1. ZrNiSi (I4/mmm), (001) surface, 19.4 Å film: vdW-DF-C09 density of states N(E) averaged over approximately EF ± 0.2 eV 0.684 states/eV per atom